First-principles data

Pmn21 Cu3PSe4(010) on I41/a CaZnF4(112) by r2SCAN+rVV10 with HSE06 band edges => valence band offset ΔE_v (positive if lower in the substrate) 4.47 eV, conduction band offset ΔE_c (positive if lower in the substrate) -2.28 eV
tetragonal BiOCl(001) on a TiO2(112) (I4_1/amd) substrate by r2SCAN+rVV10 => separation work 0.459 J/m², shortest interfacial contact distance 2.76 Å, interface dipole Δ -0.312 eV
interface of HgxMg1−xS (x = 0.25) with ZnxCd1−xS (x = 0.4375), strained to GaAs (001) by HSE06 with spin–orbit coupling => conduction band offset ΔE_c (positive if lower in the first layer) -0.0681 eV, valence band offset ΔE_v (positive if lower in the second layer) -0.302 eV, calculated bandgap of the first layer 2.88 eV, calculated bandgap of the second layer 2.51 eV
C2/c ZnSiO3(100) on R-3c Al2O3(01-12) by r2SCAN+rVV10 => separation work 1.81 J/m², shortest interfacial contact distance 1.89 Å, interface dipole Δ -1.31 eV
interface of β-Al0.25In0.5Ga1.25O3 with β-Al0.5In0.25Ga1.25O3, strained to β-Al0.25In0.5Ga1.25O3 (010) by a dielectric-dependent hybrid with spin–orbit coupling => conduction band offset ΔE_c (positive if lower in the first layer) 0.415 eV, calculated bandgap of the first layer 4.54 eV, calculated bandgap of the second layer 4.98 eV
Sr(111) on Ti-terminated Ti2AlC(0001) by r2SCAN+rVV10 => ideal work of separation (W_sep) 2.03 J/m², min(W_sep, 2γ_metal) 0.859 J/m², θ_c 0 °, equilibrium interface separation d_eq 3.05 Å
cubic CoSi(110) on a tetragonal BaZrN2(001) substrate, coincidence cell 2 by r2SCAN+rVV10 (remark: this method failed a lab check: work of separation) => separation work 1.73 J/m²
interface of KTaO3 with KTaxNb1−xO3 (x = 0.75), strained to SrTiO3 (001) by a dielectric-dependent hybrid with spin–orbit coupling (remark: this method failed a lab check: barrier for electrons) => conduction band offset ΔE_c (positive if lower in the first layer) -0.247 eV
orthorhombic Ca2Ge(011) on a monoclinic SrBi2O4(100) substrate by r2SCAN+rVV10 => separation work 0.666 J/m², shortest interfacial contact distance 2.27 Å, interface dipole Δ 0.557 eV
hexagonal YSi2(11-20) on a tetragonal InGaSb2(100) [zincblende (110)] substrate, coincidence cell 3 by r2SCAN+rVV10 (remark: this method failed a lab check: work of separation) => separation work 0.586 J/m²
hexagonal Y5Ge3(0001) on a rhombohedral MgTiO3(0001) substrate by r2SCAN+rVV10 => shortest interfacial contact distance 2.26 Å, interface dipole Δ 0.196 eV
I-4 ZnIn2Se4(100) on F-43m GaAs(100), fit 2 by r2SCAN+rVV10 => shortest interfacial contact distance 2.44 Å
cubic Mg2Si(110) on a rhombohedral BaTiO3(11-20) substrate, coincidence cell 2 by r2SCAN+rVV10 => separation work 1.44 J/m², shortest interfacial contact distance 1.77 Å, interface dipole Δ 0.496 eV
hexagonal Ti2AlC(0001) on an orthorhombic ZrTe5(010) substrate by r2SCAN+rVV10 => separation work 2.27 J/m², shortest interfacial contact distance 2.66 Å, contact potential difference Φ(film) − Φ(substrate) 0.288 eV
rhombohedral ZnSnF6(01-12) on a tetragonal MgF2(100) substrate, coincidence cell 2 by r2SCAN+rVV10 with HSE06 band edges => valence band offset ΔE_v (positive if lower in the substrate) 0.695 eV, conduction band offset ΔE_c (positive if lower in the substrate) -2.61 eV
CsIr2Sb2 in I4/mmm, No. 139 by r2SCAN+rVV10 (remark: with spin-orbit coupling) => decomposition energy ΔE_d (compound minus competing phases) 32 meV/atom
cubic ZnS(110) on a cubic Y2O3(110) substrate by r2SCAN+rVV10 => separation work 1.45 J/m², shortest interfacial contact distance 1.94 Å, interface dipole Δ 2.52 eV
interface of Ge with GaAs1−xPx (x = 0.375), strained to Ge (110) by HSE06 with spin–orbit coupling => valence band offset ΔE_v (positive if lower in the second layer) 0.702 eV, calculated bandgap of the first layer 0.716 eV, calculated bandgap of the second layer 1.55 eV
tetragonal MgH2(101) on a monoclinic Te2O5(100) substrate, coincidence cell 3 by r2SCAN+rVV10 => separation work 1.61 J/m², shortest interfacial contact distance 1.69 Å, interface dipole Δ -1.99 eV
F-43m SiC(100) on P4/nmm Ba2OTe(001) by r2SCAN+rVV10 with HSE06 band edges => valence band offset ΔE_v (positive if lower in the substrate) 0.398 eV, conduction band offset ΔE_c (positive if lower in the substrate) 0.206 eV
R-3m NaLuS2(10-14) on Fd-3m Ge(100) by r2SCAN+rVV10 with HSE06 band edges => valence band offset ΔE_v (positive if lower in the substrate) -2.60 eV, conduction band offset ΔE_c (positive if lower in the substrate) -0.0273 eV
P63/mmc CuAlO2(10-10) on Pm-3m SrTiO3(100) by r2SCAN+rVV10 => separation work 0.909 J/m², shortest interfacial contact distance 1.95 Å, interface dipole Δ 0.670 eV
rhombohedral Sb(0001) on a rhombohedral Y2C(0001) substrate by r2SCAN+rVV10 => separation work 1.72 J/m², shortest interfacial contact distance 2.96 Å, contact potential difference Φ(film) − Φ(substrate) 0.275 eV
Im-3m Li(100) on P6/mmm LaZn5(10-10), fit 3 by r2SCAN+rVV10 => separation work 1.71 J/m², shortest interfacial contact distance 2.53 Å, contact potential difference Φ(film) − Φ(substrate) -1.09 eV